Calculated properties

hexagonal gallium(III) nitride, In substituting for Ga adjacent to the Ga vacancy, charge 0, spin 3/2, about Cs symmetry, nucleus: Ga with 4 N at 1.92 to 1.94 Å, 1.94 Å from the atom with the most spin, mean of 2 alike by HSE (remark: the isotropic part lacks core polarization) => smallest-magnitude principal value of the ⁶⁹Ga hyperfine tensor -32.9 MHz, ⁶⁹Ga principal hyperfine coupling constant (second largest in magnitude) -33.1 MHz, ⁶⁹Ga A-tensor eigenvalue of largest magnitude -33.9 MHz